ferroelectric o-phase (Pca21) ZrO2 (001) layer between two grounded Mo (110) contacts, N = 8 cation planes, bcc Mo electrodes strained to the film lattice, abrupt monodomain model, P from the cubic (Fm-3m) fluorite reference, top interface modified by −1/2 O and +1/2 F per outermost cation, P toward the top interface
functional: r2SCAN+rVV10
remark: the same calculation in HSE06 missed its lab check
electron barrier (interface that the polarization points away from): 1.46 eV
electron barrier (interface that the polarization points toward): 1.63 eV
hole barrier (interface that the polarization points away from): 2.94 eV
hole barrier (interface that the polarization points toward): 2.78 eV

Ge DB with Ge_2O backbonding near the SiO2/Ge(001) interface, 0.6 Å into the Ge from interface 1, total charge 0, reaction: Ge• + NH3 → Ge-NH2 + H
functional: HISS + transition-state theory with a kT/h prefactor
remark: one path at one site in one model; the bonds that change differ from those named; the released atom ends up bonded, not free; not checked against measurements
log10 of the zero-point-corrected reverse rate per second (at 125 °C): 9.3
log10 of the zero-point-corrected reverse rate per second (at 400 °C): 11.0